DFT results

When neutral interstitial hydrogen (Hᵢ) in tetragonal MgZr₂Ti in P4/mmm, No. 123 (36-atom simulation cell) is calculated with HSE06, the near-Fermi-level density of states (DOS, window half-width ≈ 0.4 eV) is 0.609 states/eV per atom.

When orthorhombic Mn₆Co₅Pt(0 0 1) in Immm, No. 71 (12.1 Å slab) is calculated with HISS (remark: doubtful: the cells may be in different spin or electronic states, so their differences needn't come from the stated change), the E_vac − EF is 4.07 eV.

We ran r2SCAN on an oxygen substitutional on fluorine (OF) in tetragonal SrCrF₄ in I4/mcm, No. 140 (1 out of 16) and found that its total spin moment ms of the cell is 15 μB and its highest spin magnetic moment among all atomic sites is 3.237 μB.

We ran PBEsol on a copper substitutional on silver (CuAg) in orthorhombic Pd₅Au₂Ag in Pbam, No. 55 (1 out of 4) and found that its energy of substitution is -0.05 eV.

We ran HSE12s on tetragonal Fe₄Ge(1 1 0) in I4/m, No. 87 (13.1 Å slab) (remark: doubtful: it includes the strain energy of another functional's geometry) and found that its surface formation energy is 2.13 J m-2.

When a zirconium substitutional on tantalum (ZrTa) in tetragonal TaWN in P4/nmm, No. 129 (1 out of 8) is calculated with r2SCAN, the unit-cell parameter a is 3.096 Å, the c is 7.848 Å, the average nearest-neighbor distance at the 5-coordinate dopant site is 2.259 Å and the ΔV_atom/V_atom is 0.946 %.

We ran r2SCAN+SOC on a neutral B vacancy in BaRu2BP in I4mm (25-atom cell, from the pure elements) (remark: doubtful: it includes the strain energy of another functional's geometry) and found that its defect formation energy is 3.10 eV.

We ran WC on tetragonal CoPd₃(1 0 0) in I4/mmm, No. 139 (7.6 Å slab) (remark: doubtful: it includes the strain energy of another functional's geometry) and found that its surface formation energy is 2.02 J m-2.

We ran r2SCAN+SOC on Pb substituting for Ga (next to 4 Ga and 8 Ni) in Ni5Ga3 in Cmmm (1 in 12) and found that its near-Fermi-level density of states (DOS, window half-width ≈ 0.4 eV) is 0.484 states/eV per atom.

When tetragonal Hg₂SeTe(1 1 0) in I4̄2d, No. 122 (9.0 Å slab) is calculated with LDA (remark: doubtful: it includes the strain energy of another functional's geometry), the surface formation energy is 0.27 J m-2.

We ran sX-LDA on a strontium substitutional on indium (SrIn) in inverse perovskite Sc₃InN (1 out of 8) and found that its near-Fermi-level density of states (DOS, window half-width ≈ 0.4 eV) is 0.615 states/eV per atom.

When tetragonal Cs₂AgAuCl₆(1 0 0) in I4/mmm, No. 139 (10.8 Å slab) is calculated with MACE-MPA-0 (machine-learned potential), the surface formation energy is 0.10 J m-2.

We ran SG4 on a neutral silver vacancy (VAg) (10-fold site) in trigonal Ag₅Ge₂O₆ in P3̄1m, No. 162 (pure-element reservoirs, 39-atom supercell) (remark: doubtful: it includes the strain energy of another functional's geometry) and found that its defect formation energy is -0.21 eV.

We ran HSE06 on Al substituting for Zn (site 2 of 5) in TiAg3Zn12 in P4/mmm (8.33% Al) (remark: doubtful: it relaxed to a cell whose proportions differ from the given one's by over 8%) and found that its near-Fermi-level density of states (DOS, window half-width ≈ 0.4 eV) is 0.248 states/eV per atom.

When monoclinic K₃Sb₂ in C2/c, No. 15 is calculated with vdW-DF-cx, the near-Fermi-level density of states (DOS, window half-width ≈ 0.2 eV) is 0.786 states/eV per atom.

When Heusler MnCo₂Si in Fm3̄m, No. 225 is calculated with PBEsol+DMFT, the maximum long-time d-shell magnetic moment in the paramagnetic phase is 3.272 μB and the maximum short-time (τ = 0) d-shell moment is 3.478 μB.

We ran HSE06 on CoAg in P-3m1 and found that its near-Fermi-level density of states (DOS, window half-width ≈ 0.4 eV) is 0.282 states/eV per atom, its DOS spin polarization near EF is -20.06 % and its highest spin magnetic moment among all atomic sites is 2.314 μB.

When a neutral Rh vacancy (12-fold site) in BaRh6Ge4 in P-6m2 (33-atom cell) is calculated with HSE06, the near-Fermi-level density of states (DOS, window half-width ≈ 0.4 eV) is 0.283 states/eV per atom.

When a fluorine substitutional on oxygen (FO) in cubic Ba₂ScAuO₆ in Fm3̄m, No. 225 (1 out of 24) is calculated with mBEEF, the calculated largest energy gap near the Fermi level is 0.487 eV and the calculated electronic gap between occupied and empty levels is 0.487 eV.

When a neutral silicon vacancy (VSi) (next to 3 Ti and 3 W) in trigonal WTi₅C₄Si₂ in P3m1, No. 156 (pure-element reservoirs, 48-atom supercell) is calculated with PET-OMat-S (machine-learned potential), the defect formation energy is 1.56 eV.

When a neutral Ti interstitial in Ti9VSi6 in P312 (32-atom cell) is calculated with r2SCAN, the largest host-atom relaxation distance is 2.755 Å.

When HfCoAl in P-62m is calculated with PET-OMat-S (machine-learned potential), the C44 is 100.2 GPa, the Hill-averaged Poisson ratio is 0.297, the longitudinal sound speed in the polycrystalline material is 4.989 km/s, the isotropic aggregate VS is 2.681 km/s and the ΘD (elastic) is 358.5 K.

We ran r2SCAN+SOC on tetragonal Sc₃GeN(1 0 0) in P4/mbm, No. 127 (6.1 Å slab) and found that its E_vac − EF is 2.77 eV.

When orthorhombic YCoSn(1 0 0) in Pnma, No. 62 (14.4 Å slab) is calculated with r2SCAN, the surface formation energy is 1.46 J m-2.